formula & symmetry & case & method & remark & result \\
\hline
a (001) superlattice of anatase TiO2 and ZrO2 & - & 2 and 1 cation planes in turn, stress-free, space group C2/c, the ideal anatase cell's axes a ≤ b & PBEsol & the same calculation in PBEsol on the r2SCAN+rVV10 structure missed its lab check & high-frequency dielectric constant along a 5.75; ε∞ along b 5.75; electronic (ion-clamped) permittivity along c 5.34 \\
C diffusion along the coincidence interface of Cu(001) with TiN(001) & - & coincidence-site match of 13:9 surface cells, θ = 33.7°, TiN strain 1.5%, 1.5% & PBEsol & the same calculation in r2SCAN missed its lab check; an idealized interface & segregation energy relative to the most stable site in bulk Cu (negative = favourable) -1.27 eV \\
monoclinic HfO2 & P21/c, No. 14 & complex of La incorporated on the Hf sublattice and Ta incorporated on the Hf sublattice (La_Hf–Ta_Hf), charge +1, spin 1/2, about C1 symmetry, nucleus: La with 7 O at 2.29 to 2.42 Å, part of the defect, 2.35 Å from the atom with the most spin & DD-PBE0 on HSE06 geometries & the isotropic part lacks core polarization & ¹³⁹La Fermi contact hyperfine coupling 121 MHz; ¹³⁹La dipolar hyperfine term A_dip (A∥ = A_iso + 2A_dip) 39.7 MHz \\
β-Si3N4(0001) with 6.0 NH2 and 6.0 NH per nm² & - & reaction N-ZrCl(NH2)2* + NH3 → N-Zr(NH2)3* + HCl (co-reactant's ligand exchange; following N-H* + ZrCl4 → N-ZrCl3* + HCl and then N-ZrCl3* + NH3 → N-ZrCl2(NH2)* + HCl and then N-ZrCl2(NH2)* + NH3 → N-ZrCl(NH2)2* + HCl; the grafted Zr is bonded to one N and three NH2 of the surface), 1.50 nm² cell & r²SCAN+rVV10 & - & vacuum-aligned highest occupied eigenvalue of the initial slab -5.23 eV; lowest unoccupied eigenvalue of the slab prior to the step (E_vac = 0) -1.28 eV; slab HOMO energy vs. vacuum after reaction (any gas-phase product removed) -4.51 eV; post-reaction slab LUMO (vs. vacuum, any volatile product removed) -0.91 eV \\